{"compound": "S at the Σ13 (510)[001] symmetric tilt grain boundary in fcc Cu", "system": "0.98 nm² per solute atom", "method": "r2SCAN", "remark": "not checked against measurements", "energy change on moving the solute from a substitutional site in bulk Cu to its most stable site on either fracture surface [eV]": -2.79}
{"compound": "aluminum segregated at the Cu(111)∥C-terminated 3C-SiC(-1-1-1) coincidence interface", "system": "one impurity atom per 0.72 nm², near-coincidence match of 13:9 surface cells, in-plane rotation 13.9°, misfit accommodated by straining SiC -1.4% and -1.4%", "method": "r2SCAN", "remark": "not checked against measurements; an idealized interface, with no sites tried inside the SiC", "E_seg^FS, solute from a bulk substitutional site in Cu to the Cu fracture surface (negative = binding) [eV]": -0.16}
{"compound": "interfacial Pd in the Cu(111)/Ta-TaN(0001) coincidence interface (Ta-terminated TaN, WC structure type)", "system": "one impurity atom per 0.66 nm², near-coincidence match of 4:3 surface cells, in-plane rotation 30°, misfit accommodated by straining TaN -0.6% and -0.6%", "method": "r2SCAN", "remark": "not checked against measurements; an idealized interface, with no sites tried inside the TaN; the host has moments that may be an artifact; the conductor would break within itself first", "ΔE_seg (free surface) for a solute moving from a bulk Cu substitutional site onto the TaN fracture surface, negative if bound [eV]": -0.73}
{"compound": "Cl at the coincidence interface of Cu(001) with TiN(001)", "system": "one solute atom per 0.83 nm², matched at 13:9 surface cells, rotated by 33.7°, TiN strained by 1.5% and 1.5%", "method": "r2SCAN", "remark": "not checked against measurements; an idealized interface, with no sites tried inside the TiN; a lower, rearranged form on a fracture surface isn't counted; a lower, rearranged form isn't counted", "ΔE_seg (free surface) for a solute moving from a bulk Cu substitutional site onto the TiN fracture surface, negative if bound [eV]": -4.33}
{"compound": "Pd dopant at the coincident-lattice interphase boundary between Cu(111) and body-centred cubic Ta(110)", "system": "0.78 nm² of interface per solute atom, supercell with 14:10 surface cells, rotation angle 10.2°, in-plane strains in Ta of 3.1% and -2.7%", "method": "r2SCAN", "remark": "not checked against measurements; an idealized interface, with no sites tried inside the Ta; the conductor would break within itself first", "E_seg^FS, solute from a bulk substitutional site in Cu to the Cu fracture surface (negative = binding) [eV]": -0.20}